| crystal | space group | theory | volume per atom [Å3/atom] |
|---|---|---|---|
| Sc2AlAs3 | #187 | PBEsol | 19.7 |